Calculated properties

In at the Σ17 (410)[001] symmetric tilt grain boundary in fcc Cu, substituting for Cu 2.2 Å from the boundary plane, one solute atom per 0.79 nm² by r²SCAN (remark: this method missed its lab check) → dopant or impurity segregation energy, bulk Cu substitutional site as zero (negative if trapped) -0.28 eV